Simulation summary

When Hf0.5Zr0.5O2 (alloy, Pca21) is measured, the static permittivity is 36 (10 nm film, 1 kHz, zero bias, oxygen-rich (10 s ozone dose), ferroelectric, small-signal capacitance). ZrHfO₄ (P-4m2, tetragonal) (+2.4% uniaxial strain along [001], other dimensions held) was studied in PBEsol (remark: doubtful), where its static dielectric constant equals 83.6.
SrC₂-II (C2/c, monoclinic) (-1% uniaxial strain along [001]) was studied in optB88-vdW, where its uniaxial stress, positive in tension equals -0.293 GPa.
TiN was studied in PBEsol, where its density of states within about 0.2 eV of the Fermi level equals 0.403 states/eV per atom and its mean Fermi velocity equals 7.337 10⁵ m/s.
Within optB86b-vdW, ZrSnS2Se2 (P2/m) is found to have a density of states within about 0.2 eV of the Fermi level of 0.204 states/eV per atom.
Within PBEsol, CuCs₃O (P6₃/mmc, hexagonal) is found to have a volume of 36.5 Å³ per atom.
Within PBEsol, SnSi₃ (Fmm2, orthorhombic) (+1.5% biaxial strain in the (010) plane) is found to have a lattice constant a of 4.082 Å, a lattice constant b of 9.478 Å, a lattice constant c of 10.31 Å, a density of 3.379 g/cm³, a mean distance to the nearest neighbour of 2.427 Å and a shortest distance from Sn to its first shell of neighbours of 2.570 Å.
NbS₂ (R-3m, rhombohedral) was studied in optB88-vdW, where its volume equals 20.1 Å³ per atom.
NbZr₂CN₂ (Cm, monoclinic) (Cm order with 56% unlike pairs) was studied in r2SCAN, where its volume equals 12.8 Å³ per atom.
Ge7Si5 (P3m1) was studied in r2SCAN, where its lattice constant a equals 3.920 Å, its lattice constant c equals 19.44 Å, its density equals 4.165 g/cm³, its mean distance to the nearest neighbour equals 2.398 Å, its shortest distance from Si to its first shell of neighbours equals 2.366 Å and its longest distance from Si to its first shell of neighbours equals 2.423 Å.
Within PBEsol, Al₂Sc₃N₅ (Immm, orthorhombic) is found to have a lattice constant a of 3.034 Å, a lattice constant b of 4.389 Å, a lattice constant c of 15.16 Å, a density of 4.258 g/cm³, a mean distance to the nearest neighbour of 2.106 Å and a shortest distance from Sc to its first shell of neighbours of 2.177 Å.
Within PBE, SrBaF₂Cl₂ (Imma, orthorhombic) (+1.5% uniaxial strain along [001]) is found to have a theoretical band gap of 5.68 eV.
Within PBE, RhRu₂ (C2/c, monoclinic) is found to have a lattice constant a of 8.167 Å, a lattice constant b of 4.718 Å, a lattice constant c of 5.102 Å, a density of 12.21 g/cm³, a mean distance to the nearest neighbour of 2.662 Å and a β of the conventional cell of 122.4 °.